Computed values

Calculations on dissolved Sb in hexagonal tantalum disilicide (TaSi2) (#180) (rich limits from the elemental reference phases or the onset of spontaneous vacancy formation, neglecting secondary compound phases) with r2SCAN (remark: this method missed its lab check) yield a Q (V_Si mechanism, equilibrium, Ta-rich, from the most stable site) of 1.83 eV and an equilibrium activation energy Q for diffusion via Si vacancies in the Si-rich limit, measured from its lowest-energy site of 2.52 eV.
With optB86b-vdW on r2SCAN geometries, we obtain for dissolved Ni in orthorhombic titanium monosilicide (TiSi) (#62) (rich limits from the elemental reference phases or the onset of spontaneous vacancy formation, neglecting secondary compound phases) (remark: the same calculation in r2SCAN missed its lab check; this route is in doubt) a Q (V_Si mechanism, equilibrium, Ti-rich, from the most stable site) of 3.83 eV and an equilibrium activation energy Q for diffusion via Si vacancies in the Si-rich limit, measured from its lowest-energy site of 5.49 eV.